Task: estimate the transition-state theory on r2SCAN+rVV10 (no better than guessing on published processes) result for the initial uptake of MoO2Cl2 with no inhibitor on bare Cu(111) as against amorphous HfO₂ with 6.7 × 10¹⁴ OH/cm² (precursor at 10 Pa) (remark: this method missed its lab check on sticking probabilities; first steps on ideal surfaces, not a film's selectivity; one patch of a glass that a learned potential made; the limits are for a further step that takes 1 s or no time; this approach missed its lab check on selectivity).
Answer: lower limit of log_10[R_uptake(Cu(111))/R_uptake(HfO₂)] at 400 °C -3.3, lower limit of log_10[R_uptake(Cu(111))/R_uptake(HfO₂)] at 550 °C -5.7, upper limit of the common logarithm of the uptake rate on Cu(111) divided by that on HfO₂, 400 °C 0.0 and upper limit of the common logarithm of the uptake rate on Cu(111) divided by that on HfO₂, 550 °C 0.0